DFT results

MgSc2HfN4 [P2/m], +2% uniaxial strain along [100] | PET-OMAD-S (machine-learned potential) | cell volume per atom 11.2 Å^3/atom